{"formula": "transition state of the gas-phase protolysis Ni(CH2CHCH2)2 + CH3C(O)OH → Ni(CH2CHCH2)(CH3C(O)O) + CH3CHCH2", "case": "on the singlet potential energy surface", "xc": "ωB97X-D3(BJ)", "Ni-C distance (breaking bond) [Å]": 1.95, "Ni-C Mayer bond order (breaking bond)": 1.57, "H-O distance (breaking bond) [Å]": 1.36, "H-O Mayer bond order (breaking bond)": 0.34, "Ni-O distance (forming bond) [Å]": 2.09, "Ni-O Mayer bond order (forming bond)": 0.38}